DFT results

- BeCd4SSe4 [R3m]: PBEsol formation energy per atom -0.56 eV/atom
- NbRuSi [No. 189]: RPA@PBEsol (remark: doubtful: it includes the strain energy of another functional's geometry) formation energy per atom -0.66 eV/atom
- TaPd2 [No. 71]: r²SCAN+SOC (remark: doubtful: it includes the strain energy of another functional's geometry) formation energy per atom -0.46 eV/atom
- Co3Ga2Al [P4/mmm]: PBEsol formation energy per atom -0.43 eV/atom
- NiSi [No. 59]: WC (remark: doubtful: it includes the strain energy of another functional's geometry) formation energy per atom -0.51 eV/atom; vs experiment: NiSi (Pnma): formation enthalpy -20.6 kcal/mol (298 K)
- Ni6Sn4InBi [No. 38]: TM (remark: doubtful: it includes the strain energy of another functional's geometry) formation energy per atom -0.24 eV/atom
- cubic Sc2O3 [No. 206]: SevenNet-0 (machine-learned potential) formation energy per atom -3.60 eV/atom; vs experiment: formation enthalpy -1906.7 kJ/mol (298 K)
- Sc4MoAl3 [No. 139]: r2SCAN formation energy per atom -0.40 eV/atom
- TaW2Mo [No. 99]: r²SCAN+D3(BJ)-ATM formation energy per atom -0.11 eV/atom
- V2CrMo3Mn6 [I4mm]: SevenNet-l3i5 (machine-learned potential) formation energy per atom -0.15 eV/atom
- SrZnOTe [P63mc]: SevenNet-0 (machine-learned potential) formation energy per atom -1.65 eV/atom
- InGa3As2Sb2 [No. 8]: PET-OMat-S (machine-learned potential) formation energy per atom -0.20 eV/atom
- In5As2Sb3 [Imm2]: r2SCAN formation energy per atom -0.29 eV/atom
- ScRhPtIn [No. 119]: r2SCAN formation energy per atom -0.98 eV/atom
- Pd3PtP2Te6 [P-3m1]: r²SCAN-L (remark: doubtful: it includes the strain energy of another functional's geometry) formation energy per atom -0.18 eV/atom
- ZrTiPt10 [C2/m]: PBEsol formation energy per atom -0.66 eV/atom